Computed values

Task: estimate the PET-OMAD-S (machine-learned potential) result for Pt7Cu4 (P-1).
Answer: mean atomic volume 14 Å³/atom

Task: estimate the DFT-HSE06 result for tetragonal Cu2PtNiAl4 (P4/mmm).
Answer: mean atomic volume 13 Å³/atom

Task: estimate the DFT-PBEsol result for trigonal AuAgCuIn (P3m1).
Answer: mean atomic volume 17 Å³/atom

Q: What does PET-MAD-S 1.6 (machine-learned potential) give for monoclinic Cs5KH4F2 (C2/m)?
A: The mean atomic volume is 29 Å³/atom.

Q: What does MACE-MPA-0 (machine-learned potential) give for rhombohedral BaSr2Lu4O9 (R3)?
A: The mean atomic volume is 16 Å³/atom.

Q: What does PET-OMAD-S (machine-learned potential) give for hexagonal ScAu5 (P-62m)?
A: The mean atomic volume is 17 Å³/atom.

Task: estimate the DFT-r2SCAN result for tetragonal Bi8O8Te3S (P4/mmm).
Answer: mean atomic volume 20 Å³/atom

Q: What does PET-OMAD-S (machine-learned potential) give for trigonal Y3ZnAg2 (P-3m1)?
A: The mean atomic volume is 23 Å³/atom.

Task: estimate the DFT-r2SCAN result for SrZnCl4 (I41/a).
Answer: mean atomic volume 25 Å³/atom

Task: estimate the DFT-PBEsol result for tetragonal BaSr3Zn2 (P4mm).
Answer: mean atomic volume 36 Å³/atom

Q: What does DFT-PBEsol give for Mg4Zn3Cd3Se8Te2 (Cm)?
A: The mean atomic volume is 27 Å³/atom.

Q: What does DFT-r2SCAN give for tetragonal Zr2N (I41/amd)?
A: The mean atomic volume is 16 Å³/atom.